CsYRuH6 in #216 by revTPSS (remark: doubtful) → conduction-band effective mass 1.56 m0
KSrBi in F-43m by DFT (LDA) → conduction-band effective mass 0.15 m0
ordered ZnSe0.25Te0.75 in #121 by HLE16 → conduction-band effective mass 0.16 m0
BaHBr2 in P2/m by DFT-r2SCAN (remark: doubtful) → conduction-band effective mass 0.54 m0
YSc2GaN4 in #47 by TASK (remark: doubtful) → conduction-band effective mass 0.32 m0
NaRhS2 in #166 by DFT-PBEsol → conduction-band effective mass 0.35 m0
YLuSi2O7 in #5 by DFT-HSE06 → conduction-band effective mass 0.50 m0
K2RbPS4 in #121 by r²SCAN+SOC → conduction-band effective mass 0.82 m0
PtSnSe in Pca21 by DFT-PBEsol (remark: doubtful: the gap is so narrow that the bands may be inverted) → conduction-band effective mass 0.15 m0
NaGaSnO4 in #82 by MS1 → conduction-band effective mass 0.41 m0
Cu2ZnI4 in #121 by DFT-r2SCAN → conduction-band effective mass 0.27 m0
HfTi2PtS8 in #12 by DFT-HSE06 (remark: doubtful) → conduction-band effective mass 0.44 m0
ZnAlBS4 in #82 by LDA+U → conduction-band effective mass 0.54 m0
ScSb3Se4Te2 in #6 by HSE06+D3(BJ) → conduction-band effective mass 0.52 m0
ZnCd3STe3 in #156 by DFT-r2SCAN → conduction-band effective mass 0.12 m0
YAgHfS4 in #74 by DFT-PBEsol → conduction-band effective mass 0.27 m0
AgAl2O3Cl in #8 by DFT-PBEsol → conduction-band effective mass 0.37 m0
Al2SiSe in I-42d by DFT (LDA) → conduction-band effective mass 0.34 m0
Ba3InN3 in #176 by DFT-r2SCAN → conduction-band effective mass 0.26 m0
Li2BaSe2 in #164 by r²SCAN+rVV10 → conduction-band effective mass 0.62 m0
ordered Mg0.5Hg0.5S in #160 by WC → conduction-band effective mass 0.11 m0
Rb2PdF2Cl2 in #25 by DFT-PBEsol → conduction-band effective mass 1.47 m0
GaTaO4 (gallium orthotantalate) in #216 by DFT-r2SCAN → conduction-band effective mass 0.74 m0
TlIn4Cl2Br3 in #12 by r²SCAN+rVV10 (remark: doubtful) → conduction-band effective mass 0.28 m0